First-principles data

Q: What does MACE-MPA-0 (machine-learned potential) give for orthorhombic ordered Ta0.125Nb0.875N (Fmm2)?
A: The bulk modulus B0 is 407 GPa.

Task: estimate the DFT-LDA result for tetragonal MnSi2 (I4/mcm).
Answer: bulk modulus B0 203 GPa